Computed values

An atomically thin sheet of 2H-WSSe (2 layers) was studied in DFT-HSE06 (remark: doubtful), where its E<sub>vac</sub> − E<sub>VBM</sub> equals 4.7 eV.
The (11-20) surface of CuPt-ordered GaAlAs2 (R3m) (4.1 Å film) was studied in PBE+D3(BJ), where its electron affinity equals 3.7 eV.
The (11-20) surface of In2GaAsSb2 (P3m1) (4.5 Å film) was studied in DFT-PBE, where its electron affinity equals 3.8 eV.
Within PET-MAD-S 1.6 (machine-learned potential), the Cl<sub>Se</sub> defect (next to 3 Ta) in MoTaSe<sub>4</sub> (#187) (1 in 16) (remark: doubtful: it includes the strain energy of another functional's geometry) is found to have a substitution energy E<sub>sub</sub> of -0.8 eV.
Within DFT-PBE, the V<sub>Bi</sub><sup>0</sup> defect (10-fold site) in Bi<sub>2</sub>Pt<sub>2</sub>LaLu (#160) (24-atom cell, from the pure elements) is found to have a formation energy of 2.7 eV.
Within DFT-PBEsol, a (11-20)-oriented AgCuBr<sub>2</sub> surface (#160) (8.1 Å film) is found to have a mean nearest-neighbor separation of 2.445 angstrom, a z<sub>max</sub> − z<sub>min</sub> of the slab's atomic positions of 6.906 angstrom and a shortest nearest-neighbor distance of 2.387 angstrom.
Within DFT-r2SCAN, Na4Br3F (Pm-3m) is found to have a hole effective mass (harmonic mean over directions) of 1.450 m0.
SrGaAl2Si (P-3m1) was studied in PET-MAD-S 1.6 (machine-learned potential), where its enthalpy of formation equals -0.3 eV/atom.
Within DFT (LDA), the Zn<sub>In</sub> defect in alpha-copper indium diselenide (1 in 8) (remark: doubtful: it includes the strain energy of another functional's geometry) is found to have a substitution energy E<sub>sub</sub> of 0.0 eV.
a (10-10)-oriented WZ indium phosphide surface (7.3 Å film) was studied in HSE06@PBE, where its E<sub>vac</sub> − E<sub>VBM</sub> equals 5.6 eV. Measurements on InP (F-43m) find an ionisation energy of 5.7 eV (photoemission threshold).
Within DFT (LDA), a (100)-oriented ordered AlP<sub>0.2</sub>As<sub>0.8</sub> surface (#119) (8.0 Å film) is found to have an electron affinity of 4.4 eV.
Within PBE+D3(BJ), a neutral N vacancy (site 1 of 2) in HfTiN2Cl2 (Pmm2) (24-atom cell) is found to have an average outward displacement of the defect's nearest neighbors of 0.081 angstrom and a maximum change in position of a host atom of 0.164 angstrom.